- Zr₂N₂O [I4/mmm, no. 139]: MACE-MPA-0 (machine-learned potential) heat of formation -2.1 eV atom⁻¹
- hafnium mononitride [P6₃/mmc, no. 194]: DFT (PBEsol) heat of formation -1.9 eV atom⁻¹; vs observed: HfN (Fm-3m): formation enthalpy -1.914 eV/atom (298 K)
- 2H-silicon carbide, wurtzite starting geometry: DFT (PBE) heat of formation -0.3 eV atom⁻¹; vs observed: SiC (β, cubic, F-43m): formation enthalpy -65.3 kJ/mol (298 K)
- Chevrel-phase Mo₆AgS₈: MS2 (remark: doubtful: it includes the strain energy of another functional's geometry) heat of formation -0.7 eV atom⁻¹